HSE06 hybrid DFT gives VLiRb<sub>2</sub>Cl<sub>6</sub> (100) [C2/m] (terminated by Rb over Cl, from the bulk band edges) a valence band maximum below the vacuum level of 6.56 eV.
r2SCAN with HSE06 band edges gives the point defect La<sub>Sr</sub> in double perovskite TaNdSr<sub>2</sub>O<sub>6</sub> (remark: further charges may be stable) a 0–0 transition energy for hole capture starting from charge state 0 of 4.84 eV, a lattice reorganization energy λ (h⁺ capture, initial q = 0) of 0.85 eV, an average phonon energy for hole capture in charge state 0 of 70 meV, a lower limit on the Huang–Rhys factor for hole capture by a center of charge 0 of 12.2, a classical barrier ΔE<sub>b</sub> for non-radiative hole capture in the 0 charge state of 4.66 eV and a vertical emission energy for radiative hole capture by the 0 state of 3.99 eV.
r2SCAN meta-GGA gives a random alloy of W0.75Fe0.25 [Im-3m] a mean magnitude of m<sub>s</sub>(Fe) inside atomic spheres of 2.67 μ_B.
r2SCAN meta-GGA gives W<sub>2</sub>Sr<sub>3</sub>N<sub>6</sub> (001) [I4/mmm] (terminated by N over Sr) a surface energy per unit area of 0.58 J/m^2.